TiCaTeO6 (P-31c, No. 163); r2SCAN with spin–orbit coupling; valence-band spin splitting Δv 0.00 meV; spin-splitting parameter α of the valence band 0.00 eV Å; magnitude of the conduction-band spin splitting 0.00 meV; spin-splitting parameter α of the conduction band 0.00 eV Å
ZnB3O7H3 (P21/c, No. 14); DFT-r2SCAN; electron effective mass me* at 13° from c 0.60 m_e; me* perpendicular to that axis 0.56 m_e
Al2ZnY3 (P4/mmm, No. 123); DFT-r2SCAN; K0 66 GPa
BiBa2Cl (R-3m, No. 166); r2SCAN+rVV10; cell volume per atom 39.5 Å³ per atom